Calculated properties

Task: estimate the r²SCAN-L result for a substitutional Pt impurity at the Ni site (Pt_Ni) in TiNi2Cu in P4/mmm (6.25% Pt doping).
Answer: density of states within about 0.4 eV of the Fermi level 0.525 states/eV per atom

Task: estimate the DFT-r2SCAN result for a neutral Y-site vacancy (V_Y) in YZrPSe in R3m (28-site supercell).
Answer: mean outward shift of the defect site's first shell of neighbours 0.012 Å and largest shift of a host atom 0.063 Å

Q: What does DFT-PBEsol give for the CaPtAs(11-20) surface in P-6m2 (8.4 Å thick)?
A: The work function is 3.94 eV.

Task: estimate the DFT-HSE06 result for the (101) surface of MgPd5Ag4 in P4/mmm (9.3 Å film).
Answer: work function 4.42 eV

Task: estimate the r²SCAN+SOC result for the La2ScAg(110) surface in P4mm (15.1 Å thick) (remark: doubtful: it includes the strain energy of another functional's geometry).
Answer: surface energy 0.80 J/m2

Q: What does rev-vdW-DF2 give for the Cs2LiSb(010) surface in Cmcm (17.5 Å thick) (remark: doubtful: it includes the strain energy of another functional's geometry)?
A: The surface energy is 0.44 J/m2.

Q: What does MS1 give for Te substituting for Bi in Bi2Se3O10 in C2/c (1 in 4)?
A: The calculated gap between filled and empty levels is 1.320 eV.

Task: estimate the MGGAC result for a substitutional S impurity at the O site (S_O) (site 1 of 2) in Y3ScO6 in R-3 (8.33% S doping).
Answer: calculated widest gap near the Fermi level 4.616 eV and calculated gap between filled and empty levels 4.616 eV

Task: estimate the DFT-r2SCAN result for a neutral O interstitial in Hf5Ti5Ge6 in Amm2 (32-atom cell, from the pure elements) (remark: doubtful).
Answer: formation energy -5.63 eV

Q: What does DFT-PBEsol give for a neutral As-site vacancy (V_As) (site 3 of 3) in La2Ni3AuAs4 in P-4m2 (40-site supercell)?
A: The density of states within about 0.4 eV of the Fermi level is 0.470 states/eV per atom.

Task: estimate the DFT-HSE06 result for the GdCu2Ge2(100) surface in I4/mmm (4.0 Å thick).
Answer: calculated band gap 0.00 eV

Q: What does DFT-PBEsol give for FeCu4S4 in I-42m?
A: The density of states within about 0.4 eV of the Fermi level is 0.404 states/eV per atom, the spin polarisation near the Fermi level is 39.98 % and the largest spin moment on one atom is 2.899 μB.